Compound & Symmetry & Case & Functional & Remark & Result \\
\hline
VFe$_2$ScN & P4/mmm & - & optB88-vdW & - & density of states within about 0.4 eV of the Fermi energy 1.116 states/eV per atom; largest local magnetic moment (spin contribution) 1.475 Bohr magnetons \\
Sr$_2$LaAl$_9$ & R-3m & same cell size and shape as Ca$_2$LaAl$_9$ & HSE06 hybrid DFT & - & density of states within about 0.4 eV of the Fermi energy 0.370 states/eV per atom \\
AgInSb & Ima2 & - & r2SCAN meta-GGA & doubtful: the k-mesh, or the interpolation on it, may be too coarse & density of states within about 0.4 eV of the Fermi energy 0.385 states/eV per atom \\
GaAl5N3As3 & P3m1 & - & LAK & - & density of states within about 0.4 eV of the Fermi energy 0.052 states/eV per atom \\
TaNb$_2$Au$_6$In$_3$ & Cmmm & - & r2SCAN meta-GGA & - & density of states within about 0.4 eV of the Fermi energy 0.417 states/eV per atom \\
Nb$_3$Au & Pm-3n & - & r²SCAN+rVV10 & - & density of states within about 0.4 eV of the Fermi energy 1.130 states/eV per atom \\
VPt & P4/nmm & - & r2SCAN meta-GGA & - & density of states within about 0.4 eV of the Fermi energy 0.836 states/eV per atom; highest phonon frequency at q = 0 for the cell used in the calculation 283.7 cm⁻¹ \\
Ti$_8$Mo$_2$CuNi & I4/mmm & - & r²SCAN+rVV10 & - & density of states within about 0.4 eV of the Fermi energy 1.348 states/eV per atom \\